Simulation summary

At the r2SCAN+rVV10 level, Cs₂KGaI₄ (cesium potassium gallium iodide) (P2/m) shows a conduction-band effective mass of 0.63 m_0.

At the hybrid DFT (HSE06) level, CsLa₂AgSe₄ (cesium lanthanum silver selenide) (Cmcm) shows a calculated E_gap of 2.12 eV.